DFT results

MoSi2 on F-terminated diamond(110) by r2SCAN with HSE06 band edges (remark: this method failed its lab check) -> Schottky barrier height for electrons 1.46 eV, Schottky barrier height for holes 3.84 eV
K2MgH4(001) (I4/mmm)/Ba5Sb4(100) (Cmce) stack by r2SCAN+rVV10 -> W_sep 0.26 J/m², shortest nearest-neighbour distance across the interface 3.26 Å, potential step due to the interface dipole -1.65 eV
Te4O9(0001) (R-3) deposited on InSb(111)A (F-43m) by r2SCAN+rVV10 with HSE06 band edges -> valence band offset E_v(Te4O9) − E_v(InSb) -3.09 eV, conduction band offset E_c(Te4O9) − E_c(InSb) 0.44 eV
Os3Al on amorphous SiO2 by r2SCAN with HSE06 band edges (remark: a learned potential made the glass; doubtful) -> Schottky barrier height for holes 4.996 eV
MoSi2 on Si(110), with segregated Sb by r2SCAN meta-GGA -> interfacial energy 1.82 J/m²
amorphous Lu0.6Si0.4O1.7 in contact with GaN by dielectric-dependent PBE0 (remark: a learned potential made the glass) -> computed E_g (insulator) 6.793 eV
P-3m1 Ca(OH)2(0001) on Fm-3m Ni(111) by r2SCAN+rVV10 (remark: an idealized interface; this method failed its lab check) -> inverse areal capacitance of the interface with ions held fixed 0.4 m²/F, clamped-ion EOT penalty 0.1 Å
I4/m Nb5Te4(110) on Pnnm InS(010) by r2SCAN+rVV10 (remark: this method failed a lab check: work of separation) -> W_sep 0.76 J/m²